Simulation summary

formula & symmetry & case & method & remark & result \\
\hline
Cu2Ag3CdMg2 & C222 & - & PBEsol & - & volume 16.0 Å³ per atom \\
RhIr2Nb & P4/mmm & neutral C interstitial, 32-atom cell, from the pure elements & vdW-DF-cx & doubtful: it includes the strain energy of another functional's geometry & defect formation energy 1.29 eV \\
YPd2Au8 & - & (100) film, about 7 Å thick (on the ordered crystal's own axes), with Li for the outermost Au & HSE06 & - & calculated band gap 0.00 eV \\
HfTiTaPd & P4mm & (110) surface, 4.6 Å film & HSE06 & - & work function 3.92 eV \\
IrMnMoSi & F-43m & - & SevenNet-l3i5 (machine-learned potential) & - & lowest optical phonon at the zone centre (negative if imaginary) 120.3 cm⁻¹ \\
K2NaGa3Te6 & C2/m & - & PET-MAD-S 1.6 (machine-learned potential) & - & bulk modulus 31 GPa \\
AlGa3N2P2 & R3m & C incorporated on the N sublattice (next to 4 Ga), 25% C & r2SCAN+SOC & - & density of states within about 0.4 eV of the Fermi level 0.144 states/eV per atom \\
VZr6Sb2 & P31m & In incorporated on the Sb sublattice, 1 in 6 & PBEsol+DMFT & - & largest lasting moment of a d shell in the paramagnet 0.256 μB; largest instantaneous moment of a d shell 1.925 μB \\